Calculated properties

Ti15Al6Bi2As (space group Fmmm) by PBEsol → density of states within about 0.4 eV of the Fermi level 0.908 states/eV per atom, shear modulus (Hill average) 66.38 GPa, Young's modulus (Hill average) 168.7 GPa, Poisson's ratio (Hill average) 0.270, longitudinal speed of sound in a polycrystal 6.048 km/s, transverse speed of sound in a polycrystal 3.393 km/s
Co2Pd5Ni5 (space group C2/m) by r2SCAN → density of states within about 0.4 eV of the Fermi level 0.983 states/eV per atom, spin polarisation near the Fermi level -72.59 %, largest spin moment on one atom 2.148 μB
C20H16Br4FeS8Se8 (space group P-1), +1% uniaxial strain along [010], other dimensions held by r2SCAN+D3(BJ) → density of states within about 0.4 eV of the Fermi level 0.113 states/eV per atom, spin polarisation near the Fermi level -38.79 %, largest spin moment on one atom 3.810 μB, energy relative to the unstrained cell 0.081 meV/atom, uniaxial stress, positive in tension 0.155 GPa
ZrNbSe3Te (space group Pm), +1.5% biaxial strain in the (001) plane by r2SCAN → density of states within about 0.4 eV of the Fermi level 0.526 states/eV per atom
MgZrPd2 (space group P4/mmm) by HSE06 → density of states within about 0.4 eV of the Fermi level 0.544 states/eV per atom
InBi (space group C2/m) by r2SCAN → density of states within about 0.4 eV of the Fermi level 0.407 states/eV per atom
MnFeSn (space group Pnma), -3.6% biaxial strain in the (001) plane, other dimensions held by HSE06 → density of states within about 0.4 eV of the Fermi level 0.350 states/eV per atom, spin polarisation near the Fermi level -25.86 %, largest spin moment on one atom 3.654 μB
Ni9InSn2 (space group P-6m2) by r2SCAN → density of states within about 0.4 eV of the Fermi level 1.042 states/eV per atom, spin polarisation near the Fermi level -52.88 %, largest spin moment on one atom 0.823 μB
Si6C5Sn (space group P3m1), at 1 GPa by rev-vdW-DF2 → density of states within about 0.4 eV of the Fermi level 0.244 states/eV per atom
Sn4S2OSe3Te2 (space group Pm) by rev-vdW-DF2 → density of states within about 0.4 eV of the Fermi level 0.307 states/eV per atom
Sc8AsP5Te2 (space group Immm) by r2SCAN → density of states within about 0.4 eV of the Fermi level 0.278 states/eV per atom
TaHfC2 (space group C2/m) by LDA → density of states within about 0.4 eV of the Fermi level 0.268 states/eV per atom
ordered Mg6ZnIn1.5Ga0.5 (space group P-6), +2% biaxial strain in the (10-10) plane by r2SCAN → density of states within about 0.4 eV of the Fermi level 0.366 states/eV per atom, energy relative to the unstrained cell 4.396 meV/atom, mean in-plane stress, positive in tension 1.503 GPa
Hf5Sb4 (space group P6_3/mcm) by vdW-DF3-opt2 → density of states within about 0.4 eV of the Fermi level 0.569 states/eV per atom
Pd2Ni13 (space group P-1) by PBEsol → density of states within about 0.4 eV of the Fermi level 1.493 states/eV per atom, spin polarisation near the Fermi level -66.15 %, largest spin moment on one atom 0.695 μB
FeIr3 (space group Pm-3m), +2.25% uniaxial strain along [110] by r2SCAN → density of states within about 0.4 eV of the Fermi level 0.915 states/eV per atom, largest spin moment on one atom 3.128 μB
Y2Ru3RhB4C2 (space group C222), on the lattice of Y2Co3RhB4C2 by PBEsol (remark: doubtful: the average over energy may be far from the value at the Fermi level itself, and can even change the other way) → density of states within about 0.4 eV of the Fermi level 0.606 states/eV per atom
La5As3 (space group P63/mcm), on the lattice of La5Sb3 by PBEsol → density of states within about 0.4 eV of the Fermi level 1.069 states/eV per atom
SrCoPdO6 (space group P-31m) by r2SCAN (remark: doubtful: a missing or small moment may come from starting with too little spin, or none) → density of states within about 0.4 eV of the Fermi level 0.620 states/eV per atom, spin polarisation near the Fermi level -29.71 %, energy relative to the P312 order 18.25 meV/atom
Ge3Bi2Te6 (space group R3m), at 4 GPa by rVV10 → density of states within about 0.4 eV of the Fermi level 0.271 states/eV per atom
TaTiNbW4Cr (space group R-3m), R-3m order with 100% unlike pairs by PBEsol → density of states within about 0.4 eV of the Fermi level 0.855 states/eV per atom, shear modulus (Hill average) 83.58 GPa, Young's modulus (Hill average) 225.4 GPa, highest zone-centre vibration of the computed cell 287.6 cm⁻¹, energy relative to the R3m order -0.411 meV/atom, Poisson's ratio (Hill average) 0.348
La3Pt7Pd2 (space group R-3m) by PBEsol → density of states within about 0.4 eV of the Fermi level 0.639 states/eV per atom, shear modulus (Hill average) 59.45 GPa, Young's modulus (Hill average) 159.8 GPa, elastic constant C11 269.6 GPa, elastic constant C12 139.1 GPa, elastic constant C13 114.4 GPa
Ta2PtSiGe (space group I4/m) by PBEsol → density of states within about 0.4 eV of the Fermi level 0.504 states/eV per atom
ordered ZrS1.5Se0.25Te0.25 (space group P3m1) by SCAN+rVV10 → density of states within about 0.4 eV of the Fermi level 0.233 states/eV per atom
Ti4Ru3Cu (space group C2/m) by r2SCAN → density of states within about 0.4 eV of the Fermi level 0.559 states/eV per atom, energy relative to the Pmmm order -0.610 meV/atom
C14 Laves phase TiCr2, -1.5% biaxial strain in the (10-10) plane by r2SCAN → density of states within about 0.4 eV of the Fermi level 0.658 states/eV per atom, energy relative to the unstrained cell 6.542 meV/atom, mean in-plane stress, positive in tension -5.389 GPa
Zn3CdSn2O6 (space group P4mm) by vdW-DF-cx → density of states within about 0.4 eV of the Fermi level 0.054 states/eV per atom
Ba3CaSn2O9 (space group P-3m1), -2% biaxial strain in the (10-10) plane by vdW-DF2 → density of states within about 0.4 eV of the Fermi level 0.896 states/eV per atom, energy relative to the unstrained cell 7.370 meV/atom, mean in-plane stress, positive in tension -3.495 GPa
Ni2Ge3Si (space group Aem2) by v2-sregTM → density of states within about 0.4 eV of the Fermi level 0.358 states/eV per atom
NbW3S3Se5 (space group P3m1), +1% biaxial strain in the (0001) plane by GFN1-xTB (tight binding) (remark: doubtful: it relaxed to a cell whose proportions differ from the given one's by over 8%) → density of states within about 0.4 eV of the Fermi level 0.358 states/eV per atom, energy relative to the unstrained cell 2.177 meV/atom, mean in-plane stress, positive in tension 1.891 GPa
Mn3Fe2IrSi6 (space group C2/m) by r2SCAN-L → density of states within about 0.4 eV of the Fermi level 0.637 states/eV per atom
Ca2MgTl4Al2 (space group P-1) by r2SCAN → density of states within about 0.4 eV of the Fermi level 0.381 states/eV per atom